Simulation summary

r2SCAN run on LaCuOSe (lanthanum copper oxyselenide) (No. 129), (100) slab, 4.0 Å thick layer finished: average nearest-neighbor distance ⟨dNN⟩ = 2.341 Å, height difference between the highest and lowest nuclei in the film = 3.004 Å, shortest interatomic distance d_min = 2.266 Å
PBE run on SbAsN2, free-standing 2D crystal finished: average nearest-neighbor distance ⟨dNN⟩ = 1.953 Å, thickness excluding van der Waals radii = 2.482 Å, lattice parameter along the a axis = 5.163 Å, lattice constant b = 5.184 Å, mean interatomic distance between arsenic and its 3 nearest neighbouring atoms = 1.919 Å, mean interatomic distance between antimony and its 3 nearest neighbouring atoms = 2.111 Å
PBE run on wurtzite zinc telluride, (11-20) slab, 6.5 Å thick layer finished: average nearest-neighbor distance ⟨dNN⟩ = 2.619 Å, height difference between the highest and lowest nuclei in the film = 4.678 Å, shortest interatomic distance d_min = 2.597 Å
PBEsol run on Si2CGe (R3m), (11-20) surface, 3.5 Å film finished: average nearest-neighbor distance ⟨dNN⟩ = 1.943 Å, height difference between the highest and lowest nuclei in the film = 2.741 Å, shortest interatomic distance d_min = 1.815 Å
r2SCAN run on B-tantala, (001) slab, 13.4 Å thick layer finished: average nearest-neighbor distance ⟨dNN⟩ = 1.878 Å, height difference between the highest and lowest nuclei in the film = 14.59 Å, shortest interatomic distance d_min = 1.737 Å
PBEsol run on Nb2WCN2 (Amm2), (010) surface, 7.3 Å film finished: average nearest-neighbor distance ⟨dNN⟩ = 2.121 Å, height difference between the highest and lowest nuclei in the film = 5.821 Å, shortest interatomic distance d_min = 1.999 Å
PBE run on Au (gold), film, in (311) orientation,, roughly 12 Å in thickness, outermost Au sites occupied by Fe finished: average nearest-neighbor distance ⟨dNN⟩ = 2.742 Å, thickness excluding van der Waals radii = 10.24 Å, distance from a substituted site to the nearest host atom in the film = 2.629 Å
PBEsol run on TaC (tantalum monocarbide), film, in (11-20) orientation,, roughly 11 Å in thickness, outermost C sites occupied by P finished: average nearest-neighbor distance ⟨dNN⟩ = 2.249 Å, thickness excluding van der Waals radii = 10.08 Å, distance from a substituted site to the nearest host atom in the film = 2.559 Å
PBE run on Ca2Zn2S3Se (No. 156), (11-20) slab, 4.2 Å thick layer finished: average nearest-neighbor distance ⟨dNN⟩ = 2.427 Å, height difference between the highest and lowest nuclei in the film = 2.487 Å, shortest interatomic distance d_min = 2.226 Å
PBEsol run on Cu3Si (tricopper silicide) (No. 139), (100) slab, 3.6 Å thick layer finished: average nearest-neighbor distance ⟨dNN⟩ = 2.417 Å, height difference between the highest and lowest nuclei in the film = 2.054 Å, shortest interatomic distance d_min = 2.408 Å
PBE run on HfTaNb2N4 (P3m1), (11-20) surface, 6.0 Å film finished: average nearest-neighbor distance ⟨dNN⟩ = 2.080 Å, height difference between the highest and lowest nuclei in the film = 4.588 Å, shortest interatomic distance d_min = 1.994 Å
PBE run on ScNbB2 (Pmn21), (100) surface, 6.3 Å film finished: average nearest-neighbor distance ⟨dNN⟩ = 2.046 Å, height difference between the highest and lowest nuclei in the film = 5.072 Å, shortest interatomic distance d_min = 1.722 Å
PBE run on Na6SiTe (No. 187), (11-20) slab, 5.3 Å thick layer finished: average nearest-neighbor distance ⟨dNN⟩ = 2.994 Å, height difference between the highest and lowest nuclei in the film = 3.519 Å, shortest interatomic distance d_min = 2.919 Å
PBEsol run on CuBi2 (No. 140), (101) slab, 4.4 Å thick layer finished: average nearest-neighbor distance ⟨dNN⟩ = 2.605 Å, height difference between the highest and lowest nuclei in the film = 3.043 Å, shortest interatomic distance d_min = 2.449 Å
LDA run on CdHgSSe (P3m1), (11-20) surface, 6.3 Å film finished: average nearest-neighbor distance ⟨dNN⟩ = 2.492 Å, height difference between the highest and lowest nuclei in the film = 4.652 Å, shortest interatomic distance d_min = 2.423 Å
PBE run on WC-type niobium mononitride (No. 187), (11-20) slab, 4.4 Å thick layer finished: average nearest-neighbor distance ⟨dNN⟩ = 2.115 Å, height difference between the highest and lowest nuclei in the film = 2.779 Å, shortest interatomic distance d_min = 2.068 Å
PBE run on ordered Ga0.6Al0.4Sb (No. 160), (11-20) slab, 8.8 Å thick layer finished: average nearest-neighbor distance ⟨dNN⟩ = 2.683 Å, height difference between the highest and lowest nuclei in the film = 7.233 Å, shortest interatomic distance d_min = 2.669 Å
PBE run on RuFe (Pm-3m), (110) surface, 6.3 Å film finished: average nearest-neighbor distance ⟨dNN⟩ = 2.518 Å, height difference between the highest and lowest nuclei in the film = 4.353 Å, shortest interatomic distance d_min = 2.467 Å
PBE run on ordered PtGe0.5Si0.5 (No. 26), (010) slab, 12.2 Å thick layer finished: average nearest-neighbor distance ⟨dNN⟩ = 2.420 Å, height difference between the highest and lowest nuclei in the film = 10.67 Å, shortest interatomic distance d_min = 2.340 Å
PBE run on YScInN3 (No. 44), (010) slab, 7.1 Å thick layer finished: average nearest-neighbor distance ⟨dNN⟩ = 2.297 Å, height difference between the highest and lowest nuclei in the film = 4.725 Å, shortest interatomic distance d_min = 2.231 Å
PBE run on CdHgSTe (No. 156), (11-20) slab, 6.7 Å thick layer finished: average nearest-neighbor distance ⟨dNN⟩ = 2.583 Å, height difference between the highest and lowest nuclei in the film = 5.055 Å, shortest interatomic distance d_min = 2.483 Å
PBE run on monoclinic AlNbO4 (C2/m), (001) surface, 18.7 Å film finished: average nearest-neighbor distance ⟨dNN⟩ = 1.874 Å, height difference between the highest and lowest nuclei in the film = 17.08 Å, shortest interatomic distance d_min = 1.796 Å
PBE+D3(BJ) run on In2SeS (P3m1), sheet, 2 layers finished: average nearest-neighbor distance ⟨dNN⟩ = 2.593 Å, thickness excluding van der Waals radii = 13.38 Å, average spacing between neighboring layers = 8.020 Å
PBEsol run on ordered As2Te0.5Se2.5, free-standing 2D crystal finished: average nearest-neighbor distance ⟨dNN⟩ = 2.428 Å, thickness excluding van der Waals radii = 3.210 Å, lattice parameter along the a axis = 4.165 Å, lattice constant b = 12.13 Å, mean interatomic distance between selenium and its 2 nearest neighbouring atoms = 2.442 Å, mean interatomic distance between tellurium and its 2 nearest neighbouring atoms = 2.633 Å